Simulation summary

Within HSE06, C on N's site next to Hf on Al's site in wurtzite AlN [P63mc] (charge -1, spin 1/2, about Cs symmetry, nucleus: Al with 1 C at 1.90 Å and 3 N at 1.90 to 1.91 Å, 3.22 Å from the atom with the most spin) (remark: the isotropic part lacks core polarization) is found to have a smallest-magnitude principal value of the ²⁷Al hyperfine tensor of 27.2 MHz, an aluminum-27 A-tensor principal value ranked second by magnitude of 27.3 MHz and a largest-magnitude principal component of A(²⁷Al) of 29.9 MHz.

Within HSE06, a nearest-neighbor V_{Al}–Hf_{Al} pair in corundum (Al2O3) (charge -1, spin 1/2, about C1 symmetry, nucleus: Al with 6 O at 1.84 to 1.99 Å, 1.99 Å from the atom with the most spin) (remark: the isotropic part lacks core polarization) is found to have a smallest-magnitude principal value of the ²⁷Al hyperfine tensor of -10.1 MHz, an aluminum-27 A-tensor principal value ranked second by magnitude of -12.9 MHz and a largest-magnitude principal component of A(²⁷Al) of -13.1 MHz.